First-principles data

ZnHg3Te4 (No. 215) by Stillinger-Weber (force field) -> volume 32.3 A^3/atom
NbWAl6 (No. 65) by PBEsol -> electronic density of states near the Fermi level (within about 0.2 eV) 0.368 states/eV per atom, Voigt–Reuss–Hill shear modulus 97.16 GPa, modulus of elasticity (Hill average) 237.8 GPa, VRH Poisson's ratio 0.224, speed of sound (longitudinal, polycrystalline) 6.758 km/s, polycrystalline shear wave velocity 4.030 km/s
GaAlBAs3 (No. 156), (11-20) biaxial strain, ε = +3% by PET-OMat-S (machine-learned potential) -> volume 21.3 A^3/atom
L12 LaPd3 (Pm-3m) by PBEsol -> electron-phonon resistivity at 300 K 7.4 micro-ohm cm
MoRhAl2 (No. 123) by PBEsol -> mean ρ_0 × λ over crystal directions 7.865 10⁻¹⁶ Ω m², in-plane ρ_0 × λ (⊥ c) 9.258 10⁻¹⁶ Ω m², out-of-plane (c-axis) ρλ product 6.045 10⁻¹⁶ Ω m², VRH Poisson's ratio 0.281, speed of sound (longitudinal, polycrystalline) 6.594 km/s, polycrystalline shear wave velocity 3.639 km/s
CuGaS2 (No. 166) by vdW-DF-cx -> electron band mass 0.32 m0 [experiment: CuGaS2 (I-42d): electron mass 0.13 m_e (phase-shift-difference)]
Zr2TaHfN4 (No. 187) by PBE -> electronic density of states near the Fermi level (within about 0.2 eV) 0.362 states/eV per atom
MgAgAs-type HfNiSn by GW (G0W0@PBE) (remark: doubtful: the step to a band edge, which was taken from another method's bands, may not hold here) -> computed VBM–CBM gap 0.94 eV [experiment: band gap 0.22 eV (half-Heusler, approximate, undoped)]